Simulation summary

formula	space group	system	method	result
TaNb3Mo4	Pmmm	neutral V_Nb (site 1 of 2), 32-site supercell	PBEsol	near-Fermi-level density of states (DOS, window half-width ≈ 0.4 eV) 0.790 states/eV per atom
Fe12PtPd3	Im-3m	Cu_Pd, substituted fraction x = 1/6	PBEsol	near-Fermi-level density of states (DOS, window half-width ≈ 0.4 eV) 1.180 states/eV per atom; spin polarisation in the vicinity of the Fermi level -38.02 %; total spin magnetic moment of the cell 65.67 μB; highest spin magnetic moment among all atomic sites 2.712 μB
VCr5	Cmmm	neutral v_Cr (next to 4 Cr and 4 V), 24-site supercell	HISS	near-Fermi-level density of states (DOS, window half-width ≈ 0.4 eV) 0.449 states/eV per atom
L12 NbIr3	-	-	r2SCAN+rVV10	near-Fermi-level density of states (DOS, window half-width ≈ 0.4 eV) 0.376 states/eV per atom